When the Si-vacancy pair (Si_Y–v_O) in cubic yttrium oxide in Ia-3, #206 (charge +3, on the Y site with 6 O at 2.25 to 2.33 Å, atom: Y with 5 O at 2.13 to 2.49 Å, 2.4 Å from the defect) is calculated with r2SCAN, the Y Bader charge q (ground state) is 2.17 e and the defect-induced change in the Bader charge on yttrium is -0.04 e.

We ran r2SCAN on Y diffusion via vacancies in niobium (Nb) in Im-3m, #229 (on the Nb sublattice, in a pair with one Nb vacancy) and found that its QTAIM charge of Y in the ground-state configuration is 1.18 e, its magnetic moment of Y in the lowest-energy state is 0 Bohr magnetons, its relaxation volume in the lowest-energy state is 0.4 Å3 and its shortest Y-Nb distance in the lowest-energy state is 2.90 Å.

When Y diffusion via vacancies in tantalum diboride (TaB2) in P6/mmm, #191 (on the Ta sublattice, in a pair with one Ta vacancy) is calculated with r2SCAN, the Q_B(Y, TS) from Bader charge analysis is 1.54 e, the m_Y at the TS is 0 Bohr magnetons, the saddle-point relaxation volume is 10.6 Å3, the closest Y-B contact in the saddle-point configuration is 2.46 Å and the closest Y-Ta contact in the saddle-point configuration is 3.07 Å.

We ran r2SCAN on a single interstitial Y atom in a-Zr2Al2O7 (charge state +3, averaged over cells) (remark: a learned potential made the glass) and found that its Bader atomic charge of Y at the TS of the hop is 2.19 e, its saddle-point net spin moment for migration is 0.0 Bohr magnetons, its distance from Y to its nearest atom at the transition state of migration is 2.05 Å and its strain energy of the glass at the transition state of migration is 8.32 eV.

We ran r2SCAN on one Y interstitial in porous carbon-doped oxide (SiCOH) with a methyl-to-Si ratio of 2/3 (charge state 0, ground-state site in each structural model, averaged over models) (remark: the glass is a bond-switching model) and found that its q_Bader(Y) is 2.09 e and its net spin moment is 1 Bohr magnetons.

We ran r2SCAN on Y on the Si site (Y_Si) in trinickel silicide (Ni3Si) in Pm-3m, #221 and found that its Y Bader charge is 1.44 e, its μ(Y) is 0.02 Bohr magnetons, its V_rel is 13.4 Å3 and its shortest Y-Ni interatomic distance is 2.59 Å.

We ran r2SCAN on Y on the Mo site (Y_Mo) in AlMo3 in Pm-3n, #223 and found that its Y Bader charge is 1.17 e, its μ(Y) is 0 Bohr magnetons, its V_rel is 9.9 Å3, its shortest Y-Mo interatomic distance is 2.55 Å and its shortest Y-Al interatomic distance is 2.83 Å.

When Y diffusion via vacancies in osmium (Os) in P63/mmc, #194 (on the Os sublattice, in a pair with one Os vacancy) is calculated with r2SCAN, the QTAIM charge of Y in the ground-state configuration is 1.55 e, the magnetic moment of Y in the lowest-energy state is 0 Bohr magnetons, the relaxation volume in the lowest-energy state is 4.5 Å3 and the shortest Y-Os distance in the lowest-energy state is 2.68 Å.